With PBEsol on HSE06 geometries, we obtain for the yttrium-titanium pair (Y_Hf–Ti_Hf) in baddeleyite-type HfO2 (charge 0, spin 1/2, about C1 symmetry, nucleus: Hf with 7 O at 2.01 to 2.28 Å, 2.16 Å from the atom with the most spin) (remark: a lower, rearranged state exists) a ∫(ρ↑ − ρ↓) dV over the atom's Voronoi cell of -0.004 electrons.

Calculations on Sc on Si's site next to vanadium (V, which isn't a vacancy) on Si's site in 4H-SiC in P63mc (4H polytype, charge +1, spin 1/2, on the quasi-cubic site of Si and the quasi-cubic site of Si, about C1 symmetry, nucleus: C with 4 Si at 1.88 to 1.90 Å, 2.81 Å from the atom with the most spin, the higher in isotropic coupling's size of 2 such) with r²SCAN on HSE06 geometries yield a ∫(ρ↑ − ρ↓) dV over the atom's Voronoi cell of 0.076 electrons.